BiInSe$_{3}$, freestanding sheet
functional: HSE06+D4
calculated smallest direct gap: 2.122 eV

Si5C4Ge (space group P3m1)
functional: RPBE
density of states within about 0.2 eV of the Fermi level: 0.183 states/eV per atom